First-principles data

Compound	Functional	Remark	Shortest N–Co bond length between adsorbate and surface [Å]	Shortest O–Co bond length between adsorbate and surface [Å]	Intra-adsorbate N–N bond length [Å]	Intra-adsorbate N–O bond length [Å]
N2O/Co(0001) adsorption system	rev-vdW-DF2	some starts fell apart, so it may be short-lived	1.86	1.91	1.32	1.38